When a (11-20)-oriented trigonal barium antimonate surface (P-31m, No. 162) (film 8.1 angstroms in thickness) is calculated with MACE-MPA-0 (machine-learned potential), the surface energy γ is 0.98 J m-2.
We ran PET-OMAD-S (machine-learned potential) on the (001) surface of NbV2Si6 (C222) (19.2 Å film) and found that its surface energy γ is 2.19 J m-2.
We ran revPBE on a (110)-oriented tetragonal tantalum titanium carbide TaTiC2 surface (P4/mmm, No. 123) (film 6.6 angstroms in thickness) (remark: doubtful: it includes the strain energy of another functional's geometry) and found that its surface energy γ is 1.42 J m-2.
We ran DFT (PBE) on a (100)-oriented orthorhombic In2Ga3N2As3 surface (Imm2, No. 44) (film 7.8 angstroms in thickness) and found that its surface energy γ is 0.48 J m-2.
We ran DFT (PBEsol) on the (110) facet of wakefieldite (yttrium orthovanadate) (film 10.0 angstroms in thickness) and found that its surface energy γ is 0.81 J m-2.
We ran PET-OMAD-S (machine-learned potential) on a (11-20)-oriented trigonal scandium gallium nitride ScGaN2 surface (P3m1, No. 156) (film 10.2 angstroms in thickness) and found that its surface energy γ is 1.39 J m-2.
As measured, Al (Fm-3m) has a mean surface energy of 1.14 J/m² (in ultra high vacuum or helium). We ran PW91 on the (10-10) surface of hcp Al (P63/mmc) (9.8 Å film) (remark: doubtful: it includes the strain energy of another functional's geometry) and found that its surface energy γ is 0.76 J m-2.
When a (010)-oriented orthorhombic titanium monosilicide surface (Cmmm, No. 65) (film 10.5 angstroms in thickness) is calculated with PET-MAD-S 1.6 (machine-learned potential), the surface energy γ is 1.29 J m-2.
When a (110)-oriented tetragonal Ti2HfCN2 surface (I4/mmm, No. 139) (film 4.4 angstroms in thickness) is calculated with revPBE (remark: doubtful: it includes the strain energy of another functional's geometry), the surface energy γ is 1.35 J m-2.
We ran Tersoff (force field) on a (11-20)-oriented trigonal CSi2 surface (P3m1, No. 156) (film 8.0 angstroms in thickness) and found that its surface energy γ is 1.36 J m-2.
We ran DFT (PBEsol) on a (11-20)-oriented trigonal In2GaAs2Sb surface (P3m1, No. 156) (film 8.6 angstroms in thickness) and found that its surface energy γ is 0.44 J m-2.
We ran PET-OMat-S (machine-learned potential) on a (010)-oriented orthorhombic potassium sodium chloride KNa2Cl3 surface (Immm, No. 71) (film 11.8 angstroms in thickness) and found that its surface energy γ is 0.11 J m-2.
We ran r2SCAN+D3(BJ) on a (110)-oriented chalcopyrite copper gallium diselenide surface (I-42d, No. 122) (film 10.0 angstroms in thickness) (remark: doubtful: it includes the strain energy of another functional's geometry) and found that its surface energy γ is 0.58 J m-2.
We ran DFT (PBEsol) on the (010) surface of GaAl (Cm) (5.9 Å film) and found that its surface energy γ is 0.86 J m-2.
When a (001)-oriented orthorhombic Au-Cu-Sn compound AuCu2Sn surface (Cmcm, No. 63) (film 4.4 angstroms in thickness) is calculated with PBE+D3(BJ) (remark: doubtful: it includes the strain energy of another functional's geometry), the surface energy γ is 1.54 J m-2.
We ran DFT (PBE) on a (110)-oriented monoclinic indium monotelluride surface (C2/m, No. 12) (film 8.3 angstroms in thickness) (remark: doubtful: it includes the strain energy of another functional's geometry) and found that its surface energy γ is 0.07 J m-2.
When a (100)-oriented monoclinic cadmium zinc sulfide Cd2ZnS3 surface (C2, No. 5) (film 12.0 angstroms in thickness) is calculated with DFT (PBEsol), the surface energy γ is 0.46 J m-2.
We ran DFT (PBE) on a (11-20)-oriented rhombohedral hafnium zirconium nitride Hf2Zr2N3 surface (R3m, No. 160) (film 8.0 angstroms in thickness) and found that its surface energy γ is 2.24 J m-2.
We ran EAM (force field) on a (010)-oriented orthorhombic W-Mo compound W4Mo surface (Fmmm, No. 69) (film 8.9 angstroms in thickness) and found that its surface energy γ is 2.49 J m-2.
When a (11-20)-oriented rhombohedral InB3P2Sb2 surface (R3m, No. 160) (film 5.6 angstroms in thickness) is calculated with r2SCAN meta-GGA, the surface energy γ is 0.80 J m-2.
We ran MACE-MPA-0 (machine-learned potential) on a (100)-oriented orthorhombic Cd3SSeTe surface (Imm2, No. 44) (film 6.6 angstroms in thickness) and found that its surface energy γ is 0.26 J m-2.
We ran WC on the (11-20) surface of NiAs-type NiBi (P63/mmc) (8.2 Å film) (remark: doubtful: it includes the strain energy of another functional's geometry) and found that its surface energy γ is 0.91 J m-2.
We ran PET-OMat-S (machine-learned potential) on a (11-20)-oriented trigonal MoSi3C4 surface (P3m1, No. 156) (film 7.7 angstroms in thickness) and found that its surface energy γ is 2.18 J m-2.
When a (0001)-oriented corundum-type indium oxide surface (R-3c, No. 167) (film 4.9 angstroms in thickness) is calculated with DFT (PBE), the surface energy γ is 1.07 J m-2.
We ran MACE-MPA-0+D3(BJ) (machine-learned potential) on a (100)-oriented orthorhombic In2GaP2As surface (Imm2, No. 44) (film 8.3 angstroms in thickness) and found that its surface energy γ is 0.76 J m-2.
When a (110)-oriented orthorhombic Ru-Cu-Al compound RuCuAl2 surface (Cmme, No. 67) (film 8.7 angstroms in thickness) is calculated with DFT-LDA (remark: doubtful: it includes the strain energy of another functional's geometry), the surface energy γ is 1.96 J m-2.
When a (111)-oriented L12 TiZn3 surface (Pm-3m, No. 221) (film 11.1 angstroms in thickness) is calculated with r2SCAN meta-GGA (remark: doubtful: it includes the strain energy of another functional's geometry), the surface energy γ is 1.56 J m-2.
As measured, Zr (α (hcp), P63/mmc) has a mean surface energy of 1.9 J/m². We ran SevenNet-0 (machine-learned potential) on a (0001)-oriented ω-zirconium surface (P6/mmm, No. 191) (film 11.4 angstroms in thickness) and found that its surface energy γ is 1.57 J m-2.
We ran DFT (PBE) on a (100)-oriented tetragonal Cd5S2Se2Te surface (I-4m2, No. 119) (film 8.6 angstroms in thickness) (remark: doubtful: it includes the strain energy of another functional's geometry) and found that its surface energy γ is 0.28 J m-2.
We ran DFT (PBE) on a (010)-oriented orthorhombic Nb-W-Mo compound Nb2WMo3 surface (Cmm2, No. 35) (film 4.5 angstroms in thickness) (remark: doubtful: it includes the strain energy of another functional's geometry) and found that its surface energy γ is 2.58 J m-2.
We ran revPBE on a (001)-oriented orthorhombic vanadium niobium tantalum carbide V2NbTa2C5 surface (Immm, No. 71) (film 23.0 angstroms in thickness) (remark: doubtful: it includes the strain energy of another functional's geometry) and found that its surface energy γ is 3.34 J m-2.
When a (11-20)-oriented rhombohedral GaAl4P4As surface (R3m, No. 160) (film 7.8 angstroms in thickness) is calculated with DFT-LDA (remark: doubtful: it includes the strain energy of another functional's geometry), the surface energy γ is 1.00 J m-2.